DFT results

r²SCAN+rVV10 predicts that ScVCO2 in P3m1 has a volume of 11 Å³/atom.

DFT (PBE) gives AuBiSr in P6₃mc, hexagonal a net moment of 0.0 μB/atom.

r2SCAN meta-GGA gives Cr₂ReSi₆ in I4/mmm, tetragonal a shear modulus of 174 GPa and a Young's modulus of 415 GPa.

r2SCAN meta-GGA gives FeLaRb₈ in Cmcm, orthorhombic an energy of formation of 0.1 eV/atom.

r²SCAN+U+V predicts that CsF₄Re in I4/mcm, tetragonal (element: Re) has a mean U by linear response in r2SCAN of 1.84 eV and a mean V to the ligands by linear response in r2SCAN of 0.33 eV.

r²SCAN+rVV10 gives Ag₂Hg₃S₄ in Pban, orthorhombic a density of 6.86 g/cm³, an energy above competing phases of 75 meV/atom and a cohesive energy of 2.44 eV/atom.

the learned potential PET-OMat, at its own relaxed structure and not DFT's predicts that Ho6AuSi2 in P-6 has a volume in a learned potential, at its own relaxed structure of 24.95 Å³ per atom, a formation energy in a learned potential, at its own relaxed structures of -0.560 eV per atom and an energy above rivals in a learned potential, at its own relaxed structures of 69 meV per atom.

HSE06 hybrid DFT predicts that HgS₂Sr in R3̄m, rhombohedral has a volume of 24 Å³/atom.

r2SCAN meta-GGA predicts that Ga₃MnO₆ in C2/m, monoclinic has a net moment of 0.0 μB/atom.

r2SCAN meta-GGA predicts that FePO₄ (iron phosphate) in P1, triclinic has a density of 2.27 g/cm³, an energy above competing phases of 31 meV/atom and a cohesive energy of 5.32 eV/atom. Measurements on FePO4 (α, P3121) find a density of 3.05 g/cm³ (298 K, average of five determinations, crystal structure).

HSE06 hybrid DFT gives Bi₂MgTiO₆ (bismuth magnesium titanate) in Cm, monoclinic a calculated band gap of 3.1 eV.

r2SCAN meta-GGA predicts that HgPb₃Rh₂Th₃ in P6₃mc, hexagonal (ISPIN = 1) has a volume of 27 Å³/atom.

r2SCAN meta-GGA predicts that Sc2TiVC4 in Pmmn has a volume of 11 Å³/atom.

r²SCAN+U predicts that Cs2NiCoO4 in C2 has a net moment of 0.0 μB/atom.

DFT (PBE) gives KNaO in P6̄2m, hexagonal a volume of 17 Å³/atom.

r2SCAN meta-GGA gives RhSi3P3 in Cm an energy of formation of -0.5 eV/atom.

r²SCANh gives Ac₄BiBrO₄ in C2/m, monoclinic a calculated band gap of 0.8 eV.

r²SCAN+rVV10 predicts that BBeH₃O₄ in P1, triclinic has an energy of formation of -1.9 eV/atom.

r2SCAN meta-GGA gives LaMn2TaO6 in P42/n a calculated band gap of 1.6 eV.

r²SCAN+U gives MoBr3 in P63/mcm a largest atomic moment of 2.27 μB, a magnetisation of 0.00 T and a lead of parallel spins over the best other order of -110 meV per magnetic atom.

DFT (PBE) gives Be₅MgN₄ in P2₁/m, monoclinic an energy of formation of -1.0 eV/atom.

G0W0 from r²SCAN predicts that Cs2NaInH6 in R-3m has a calculated excess of the least direct gap over the band gap by G0W0, before the exciton of 0.18 eV.

r²SCAN+U+rVV10 gives MnTi2Br6 in P-31m a largest atomic moment of 4.55 μB, a magnetisation of 0.00 T and a lead of parallel spins over the best other order of -14 meV per magnetic atom.

r²SCAN+rVV10 predicts that As₂F₂HfO₆ in P3̄, trigonal has a net moment of 0.0 μB/atom.

DFT (PBE) predicts that B₂CMn₃V₃ in P6̄2m, hexagonal has an energy above competing phases of 2 meV/atom.

r2SCAN meta-GGA predicts that Ca₂CuLiN₂ in Pmmm, orthorhombic has an energy of formation of -0.7 eV/atom.

DFT (PBE) gives K3ScV2O8 in P-3m1 a density of 2.93 g/cm³, an energy above competing phases of -22 meV/atom and a cohesive energy of 5.61 eV/atom.

r2SCAN meta-GGA gives O₉Sr₃Tm₄ in R3, rhombohedral a density of 7.28 g/cm³ and an energy above competing phases of 56 meV/atom.

r2SCAN meta-GGA gives Sr2Mn2O5 in Pbam a density of 5.41 g/cm³, an energy above competing phases of -32 meV/atom and a cohesive energy of 5.33 eV/atom.

r²SCAN+rVV10 predicts that CdMnSe₂ in Pna2₁, orthorhombic has an energy of formation of -0.8 eV/atom.

r2SCAN meta-GGA gives RbMnFeS3 in C2221 a net moment of 0.0 μB/atom.

r2SCAN meta-GGA gives LaNi3Zn2 in P6/mmm a net moment of 0.0 μB/atom.